1. MnNi6Hg (space group P-6m2): r²SCAN magnetic moment per atom 0.91 μ_B/atom
2. tetragonal MgSe<sub>5</sub>Sr<sub>4</sub> (space group I4/mmm, #139): HSE E<sub>form</sub> -2.02 eV per atom
3. triclinic C<sub>26</sub>H<sub>26</sub>Br<sub>2</sub>N<sub>2</sub>S<sub>3</sub> (space group P-1, #2): DSH calculated E<sub>gap</sub> 2.06 eV
4. Fe2Cr3S8 (space group R3m): LAK (remark: doubtful: it includes the strain energy of another functional's geometry) E<sub>form</sub> -0.57 eV per atom
5. MnP-type molybdenum monoarsenide (space group Pnma, #62), [001], [010] shear strain component = +6.75%: DFT-LDA electronic density of states near the Fermi level (within about 0.2 eV) 0.601 states/eV per atom
6. cubic AgAl (space group Pm-3m, #221), lattice fixed to that of AgIn: DFT-LDA electronic density of states near the Fermi level (within about 0.2 eV) 0.457 states/eV per atom, Fermi velocity averaged over the Fermi surface 9.851 10⁵ m/s
7. HgCoC4N4Se4 (space group I-4): TPSS largest atomic spin magnetic moment 2.528 μB
8. trigonal PtSSe<sub>3</sub>V (space group P3m1, #156): DFT-LDA E<sub>form</sub> -0.55 eV per atom
9. monoclinic CaO<sub>8</sub>P<sub>2</sub>Zr (space group C2/m, #12): HSE calculated E<sub>gap</sub> 5.65 eV
10. BaCaTi2O6 (space group Amm2), -1.5% biaxial strain in the (010) plane: rigid-ion Morse (force field) (remark: doubtful) volume 11.9 Å³ per atom
11. tetragonal AlFe<sub>2</sub>Zn (space group I4/mmm, #139), spin-unpolarized: BEEF-vdW volume 12.3 Å³ per atom
12. wurtzite ZnSe (space group P63mc), -1.5% uniaxial strain along [1-100]: HISS calculated minimum direct band gap 2.869 eV, hole conductivity effective mass (directional harmonic mean) 0.386 m_0, E<sub>strain</sub> 1.367 meV/atom, applied uniaxial stress (σ > 0 for tension) -1.280 GPa [measured: unstrained ZnSe (phase not stated): hole mass 0.6 m_e (300 K, zincblende and wurtzite not distinguished); unstrained ZnSe (wurtzite, P63mc): band gap 2.8 eV (300 K, direct)]
13. monoclinic Al<sub>10</sub>AsIn<sub>2</sub>P<sub>7</sub>Sb<sub>4</sub> (space group Cm, #8), lattice fixed to that of Ga<sub>2</sub>Al<sub>10</sub>AsP<sub>7</sub>Sb<sub>4</sub>: GGA-PBEsol (remark: doubtful: the gap is so narrow that the bands may be crossed or inverted) calculated E<sub>gap</sub> 0.03 eV
14. Rb2O8IBr (space group I-4m2): HSE calculated E<sub>gap</sub> 4.70 eV
15. In6PBi2Sb3 (space group Cm), +3% uniaxial strain along [001], other dimensions held: r²SCAN mean distance to the closest neighbouring atom 2.786 Å, smallest first-neighbour distance of antimony 2.823 Å, longest Sb–neighbour distance in the first coordination sphere 2.978 Å
16. rhombohedral Co<sub>3</sub>Ge<sub>3</sub>NiSi (space group R3, #146): HSE12s calculated E<sub>gap</sub> 0.00 eV